DFT results

Calculations on the PbSnSi4Ge6(010) surface (Cm) (film thickness 12.2 Å) with DFT (r2SCAN) (remark: doubtful: it includes the strain energy of another functional's geometry) yield a surface energy of 1.19 J/m².